First-principles data

Formula & Space group & Case & experiment & Theory & Remark & Result \\
\hline
LiAgCuMg4In2AlS10 & P21 & - & - & DFT (r2SCAN) & - & mean atomic volume 22 A^3/atom \\
Zr$_3$AlO (130) surface & Cmcm, No. 63 & - & - & RPBE & - & DFT (RPBE) adsorption energy for H* -1.13 eV \\
W$_4$AlC$_3$ & P6$_3$/mmc, No. 194 & - & - & DFT (r2SCAN) & - & mass per unit volume 14.13 g/cm³; E$_{hull}$ (compound itself excluded from the hull) 128 meV atom⁻¹; atomization energy per atom 7.33 eV/atom; density of states at the Fermi level 0.40 per eV per atom \\
Sc$_5$O$_2$N$_3$ & C2/m, No. 12 & - & - & DFT (r2SCAN) & - & magnetic moment per atom 0.0 μ_B/atom \\
Ti$_6$Ru$_3$ZnAl$_2$ (101) surface & I4/mmm, No. 139 & - & - & DFT (r2SCAN) & - & E$_{vac}$ − E$_F$ 4.0 eV \\
Sr3TiO5 & P4/ncc & (101) surface & - & DFT (r2SCAN) & on (101), C next to Sr, H to O & r2SCAN energy of CH$_4$ fragments coadsorbed on neighboring sites -0.40 eV \\
ZrNb$_2$C$_3$ (010) surface & Immm, No. 71 & - & - & DFT (r2SCAN) & on (010), N next to Zr, H to C & r2SCAN energy of NH$_3$ fragments coadsorbed on neighboring sites -0.14 eV \\
Ba$_2$TiO$_4$ (dibarium titanate) & Fmm2, No. 42 & - & Ba2TiO4 (P21/c): density = 5.3 g/cm³ (pycnometric) & DFT (r2SCAN) & - & mass per unit volume 5.96 g/cm³; E$_{hull}$ (compound itself excluded from the hull) 15 meV atom⁻¹; atomization energy per atom 6.15 eV/atom \\
KBa7Bi2SbTe3 & P1 & - & - & r2SCAN+rVV10 & - & calculated energy gap 1.4 eV \\
Sc$_4$AlZrN$_4$ (10$\bar{1}$3) surface & P6$_3$/mmc, No. 194 & - & - & r2SCAN+rVV10 & - & γ$_{surf}$ 2.2 J/m² \\
Ir$_2$GeSi (20$\bar{1}$) surface & P2$_1$/c, No. 14 & - & - & DFT (r2SCAN) & - & E$_{vac}$ − E$_F$ 4.9 eV \\
LiMnPO$_4$ (lithium manganese(II) phosphate) & I2$_1$2$_1$2$_1$, No. 24 & - & LiMnPO4 (lithiophyllite, Pnma): density = 3.542 g/cm³ (X-ray cell) & r2SCAN+U & - & mass per unit volume 3.27 g/cm³; E$_{hull}$ (compound itself excluded from the hull) 41 meV atom⁻¹ \\
PdSiSe$_3$ & C2/m, No. 12 & - & - & G0W0 from r2SCAN (with r2SCAN's spin-orbit coupling added) & - & calculated E$_g$^dir (G0W0+SOC) 2.24 eV; calculated energy difference between the lowest direct and fundamental quasiparticle gaps (G₀W₀ including spin–orbit coupling) 0.24 eV \\
Mg$_3$In$_2$AlP$_3$Se$_2$S & Pmn2$_1$, No. 31 & carriers: holes & - & HSE06 with spin-orbit coupling where it matters, at 300 K & - & valence-band DOS effective mass m$_d$* from HSE06 1.29 m₀ \\
Hf11Mn2Os8Ir3 & P-3m1 & - & - & DFT (r2SCAN) & - & magnetic moment per atom 0.2 μ_B/atom \\
Ba$_2$CuO(PO$_4$) & Pbcm, No. 57 & - & - & DFT (r2SCAN) & - & mean atomic volume 17 A^3/atom \\
CsRh4Ge3 & R-3m & - & - & r2SCAN+rVV10 & - & mean atomic volume 21 A^3/atom \\
Al$_2$Se$_3$ (dialuminum triselenide) & Cc, No. 9 & (110) surface plane & - & DFT (r2SCAN) & may be polar & γ$_{surf}$ 0.4 J/m² \\
YZrPt$_2$ (011) surface & Amm2, No. 38 & - & - & DFT (r2SCAN) & - & γ$_{surf}$ 1.5 J/m² \\
Al$_2$AsP & Pna2$_1$, No. 33 & - & - & r2SCAN+rVV10 & - & rigidity modulus 46 GPa; Young's modulus (Y) 117 GPa \\
YAl3Te6 & P-31c & - & - & G0W0 from r2SCAN (with r2SCAN's spin-orbit coupling added) & - & calculated E$_g$^dir (G0W0+SOC) 2.84 eV; calculated energy difference between the lowest direct and fundamental quasiparticle gaps (G₀W₀ including spin–orbit coupling) 0.00 eV \\
Pr12In5As9 & P31m & - & - & r2SCAN+rVV10 & - & rigidity modulus 38 GPa; Young's modulus (Y) 97 GPa \\
Pt$_3$Te$_2$ & R32, No. 155 & - & - & r2SCAN+rVV10 & - & mean atomic volume 21 A^3/atom \\
Cu$_2$Te$_3$ (001) surface & C2/m, No. 12 & - & - & rev-vdW-DF2 & - & γ$_{surf}$ 0.4 J/m² \\